tetragonal Pd₃CuBe₂ in P4/mmm by DFT (r2SCAN) → CIE L* 81, CIELAB a* 3, b* value 3, CIELAB chroma C* 4